Calculated properties

DFT-PBEsol run on monoclinic Hf₂CoSn (space group No. 11) finished: atomic volume = 19.0 Å³ per atom